Calculated properties

compound	symmetry	system	functional	remark	result
ZnO(0001) (wurtzite, hydroxylated, 5.6 bridging OH/nm²)	-	surface Zn atom (bonded to 3 O, and to Cl of the adsorbate; 1.4 Å below the adsorbate-free surface's top heavy atom; Zn-O 1.95 to 1.97 Å, Zn-adsorbate Cl 2.44 Å) beside intact adsorbed HfCl4, adsorption density 0.92 nm⁻²	r2SCAN on r2SCAN+rVV10 geometries	the slab has an unscreened polarization field; a bond of the surface opens	Q_Bader of Zn (ground state) 1.24 e; final-state partial charge on Zn from Bader analysis, including the charge of the core hole 1.82 e
TiSi (titanium monosilicide)	Pnma	substitutional Zn on the Si site	r²SCAN	-	Zn Bader charge -0.95 e; μ(Zn) 0 Bohr magnetons; V_rel 2.7 Å³; d_min(Zn-Si) 2.37 Å; d_min(Zn-Ti) 2.60 Å
zinc-blende ZnS	F-43m	substitutional Na on the Zn site, charge -1, atom: Zn with 4 S at 2.28 to 2.35 Å, 3.8 Å from the defect	r²SCAN	-	QTAIM atomic charge of Zn in the ground state 0.94 e; defect-induced change in the Bader charge on zinc 0.00 e
hydroxylated α-cristobalite SiO2(101) (single silanols, 4.9 OH/nm²)	-	Zn atom (in CH3O3Zn; bonded to 2 O, and to 2 O of the surface) of the adsorbed product of the step O-ZnMe* + O3 → O-Zn(OOOMe)* (earlier: ZnMe2 binds at O-H and loses Me as CH4), adsorption density 0.61 nm⁻²	r2SCAN on r2SCAN+rVV10 geometries	the product may have lower forms	Q_Bader of Zn (ground state) 1.33 e; final-state partial charge on Zn from Bader analysis, including the charge of the core hole 1.94 e; ΔN_Bader of the adsorbate (core-hole state minus ground state, overestimates charge transfer) 0.23